At the HSE06 hybrid DFT level, CaPd2GeSi [P4/nmm, no. 129] shows a computed energy band gap of 0.00 eV.
At the SevenNet-0 (machine-learned potential) level, Bi2TaVO8 [I-4m2, no. 119] ((1+1) SL) shows a Debye temperature (elastic) of 287.9 K.
According to r2SCAN+D3(BJ), Po3As2 [R-3m] has a density ρ of 8.691 g/cm^3, a mean nearest-neighbour distance of 2.954 angstrom, a unit-cell edge length a of 4.190 angstrom, a unit cell dimension c of 29.28 angstrom and a mean separation ⟨d⟩ between arsenic and its 6 closest neighbors of 2.993 angstrom.
At the r2SCAN meta-GGA level, NdSF [P4/nmm, no. 129] shows a net magnetization of 1.00 μ_B/atom.